| compound | space group | system | functional | remark | result |
|---|---|---|---|---|---|
| trigonal ordered Cd0.5Zn0.5S | P3m1 | under biaxial strain of -2.4% in the (0001) plane | Stillinger-Weber (force field) | - | energy difference ΔE with respect to the unstrained lattice 12.17 meV per atom; average in-plane stress (tensile positive) -3.575 GPa |
| rock-salt NSc | - | under biaxial strain of +3% in the (001) plane | TPSS | - | energy difference ΔE with respect to the unstrained lattice 25.37 meV per atom; average in-plane stress (tensile positive) 11.60 GPa |
| hexagonal CoCu | P63/mmc | under biaxial strain of +1.5% in the (0001) plane | MEAM (force field) | - | energy difference ΔE with respect to the unstrained lattice 4.614 meV per atom; average in-plane stress (tensile positive) 4.082 GPa |
| TiSi3O8 | C2/m | +1.5% biaxial strain in the (010) plane | rigid-ion Morse (force field) | - | energy difference ΔE with respect to the unstrained lattice 4.583 meV per atom; average in-plane stress (tensile positive) 5.346 GPa |
| monoclinic ordered YSc0.5In1.5N3 | C2 | +0.8% [001] uniaxial strain | r²SCAN | - | energy difference ΔE with respect to the unstrained lattice 0.646 meV per atom; uniaxial tensile stress (negative in compression) 2.189 GPa |
| HfMoTe4 | - | freestanding sheet, -0.8% equibiaxial in-plane strain | GGA-PBEsol | - | energy difference ΔE with respect to the unstrained lattice 1.425 meV per atom; avg. in-plane σ2D (tension > 0) -0.682 N/m |
| tetragonal ordered Mg0.5Zn0.5O | P-4m2 | under biaxial strain of +2.4% in the (100) plane | rigid-ion Morse (force field) | - | energy difference ΔE with respect to the unstrained lattice 8.957 meV per atom; average in-plane stress (tensile positive) 5.082 GPa |
| cubic GeTe | Fm-3m | under biaxial strain of +1.5% in the (001) plane | GGA-PBE | doubtful | energy difference ΔE with respect to the unstrained lattice 5.319 meV per atom |
| orthorhombic AsCu3S4 | - | under biaxial strain of +1.5% in the (001) plane, other dimensions fixed | PET-MAD-S 1.6 (machine-learned potential) | - | energy difference ΔE with respect to the unstrained lattice 4.599 meV per atom; average in-plane stress (tensile positive) 2.617 GPa |
| tetragonal ordered Hf0.2Zr0.8O2 | I4/m | under biaxial strain of +1% in the (100) plane | r²SCAN | - | energy difference ΔE with respect to the unstrained lattice 3.455 meV per atom; average in-plane stress (tensile positive) 4.979 GPa |
| monoclinic BiSbSeTe2 | P21/m | -2.4% [100] uniaxial strain | PBE+D3(BJ) | - | energy difference ΔE with respect to the unstrained lattice 3.077 meV per atom; uniaxial tensile stress (negative in compression) -1.315 GPa |
| TaNb3Se8 | P2/m | +1.5% uniaxial strain along [100] | MACE-MPA-0 (machine-learned potential) | - | energy difference ΔE with respect to the unstrained lattice 0.647 meV per atom; uniaxial tensile stress (negative in compression) 0.558 GPa |